First-principles data

Q: What does r2SCAN give for an O atom (bonded to 1 In, 1 Ga and 1 Zn; 3.97 Å from the defect) at interstitial H (charge -1; as a hydroxyl; nearest metals Ga at 2.3 Å, Zn at 2.6 Å, Ga at 2.7 Å, Ga at 3.0 Å and In at 3.6 Å) in a-InGaZnO4 (low density, 5.24 g/cc) (remark: not checked against measurements; a learned potential made the glass; metals trap two of the electrons, and in HSE06 such forms are almost never as stable as charge +1; without the cell's charged background, about 0.2 eV higher per unit of positive charge; with the core hole its sign may differ)?
A: The initial-state O 1s binding energy relative to the average for oxygen in the defect-free film is 0.12 eV and the initial-state O 1s core-level binding energy shift relative to the same atom in the defect-free structure is 0.12 eV.

Q: What does r2SCAN give for an O atom (bonded to 3 Ga; 2.56 Å from the defect) at an O vacancy holding two H (charge 0; as two H on metals; the missing O was bonded to 2 Ga and 2 Zn; nearest metals Zn at 1.8 Å, Ga at 2.0 Å, Ga at 2.1 Å, Zn at 2.3 Å and Ga at 3.3 Å) in amorphous Ga-Zn oxide (Ga:Zn = 5:1) (remark: not checked against measurements; a learned potential made the glass; with the core hole its sign may differ)?
A: The initial-state O 1s binding energy relative to the average for oxygen in the defect-free film is 0.13 eV and the initial-state O 1s core-level binding energy shift relative to the same atom in the defect-free structure is 0.13 eV.